{"formula": "Hf3CrAl2C2", "sg": "P3m1", "case": "neutral N interstitial, 32-atom cell", "xc": "DFT-PBEsol", "N(E) within ~0.4 eV of EF [states/eV per atom]": 0.443, "net spin magnetisation per cell [μ_B]": 0.000, "maximum atom-resolved spin moment [μ_B]": 0.000}